First-principles data

compound, space group, case, method, result, experiment
tantalum(V) oxide (Ta2O5), Pmmn, at 6 GPa, DFT-PBE, a-axis length 3.835 Å; cell length b 13.02 Å; length of lattice vector c 3.863 Å; volumetric mass density 7.607 g/cm3; mean nearest-neighbor separation 1.931 Å; longest Ta–neighbour distance in the first coordination sphere 2.205 Å, Ta2O5 (phase not stated) at ambient pressure: density 8.2 g/cm³ (printed as specific gravity)
ordered Ba0.5Sr0.5RuO3, Amm2, (010)-plane biaxial strain: +1%, DFT-PBEsol, a-axis length 7.528 Å; cell length b 3.229 Å; length of lattice vector c 10.40 Å; volumetric mass density 6.872 g/cm3; mean nearest-neighbor separation 2.116 Å; shortest Ru nearest-neighbour distance 1.947 Å, -
Ca2ScFe3O8, P4/mmm, -, PBE+U, a-axis length 3.792 Å; length of lattice vector c 11.75 Å, -
AgAu3Cu2Sn2, Pm, +1.5% biaxial strain in the (001) plane, DFT-PBE, a-axis length 5.591 Å; cell length b 4.318 Å; length of lattice vector c 6.390 Å; volumetric mass density 11.73 g/cm3; mean nearest-neighbor separation 2.726 Å; shortest Ag nearest-neighbour distance 2.756 Å, -